Computed values

compound, space group, case, method, remark, result, measured
monoclinic Cu2GeS3, Cc, -, GGA-PBEsol, -, energy of formation -0.37 eV/atom, "formation enthalpy = -213.7 kJ/mol (298 K, EMF)"
BaLaTe2(10-10) surface, R-3m, 8.0 Å film, r2SCAN+SOC, doubtful: it includes the strain energy of another functional's geometry, surface energy 0.78 J/m2, -
ordered In0.25Ga0.5Al0.25As, C2/m, "Al_Ga^{0}, 32-atom cell", DFT-LDA, -, density of states within about 0.4 eV of the Fermi level 0.386 states/eV per atom, -
ordered Hf0.75Ti0.25Te2, -, "Se_Te (next to 3 Hf) in a sheet, 1 in 24", HSE12, -, calculated widest gap near the Fermi level 0.266 eV; calculated gap between filled and empty levels 0.266 eV, -
VSnS4(001) surface, P21/c, 12.4 Å film, r²SCAN, -, density of states within about 0.2 eV of the Fermi level 0.288 states/eV per atom; spin polarisation near the Fermi level 35.16 %; largest spin moment on one atom 1.997 μB, -
Al2BPAs2(11-20) surface, P3m1, 3.7 Å film, vdW-DF, doubtful: it includes the strain energy of another functional's geometry, surface energy 0.40 J/m2, -
X2-Sc2SiO5, C2/c, "neutral Si interstitial, 32-atom cell, from the pure elements", DFT-LDA, -, defect formation energy 4.38 eV, -
La3NiSi3, Imm2, "(010) surface, 4.3 Å film", r2SCAN+rVV10, -, surface energy 1.41 J/m2, -